DFT results

Q: What does DFT (r2SCAN) give for RhIrB in P21/m?
A: The optical dielectric constant (real part, 633 nm) is -7.4 and the ε2 at 633 nm is 22.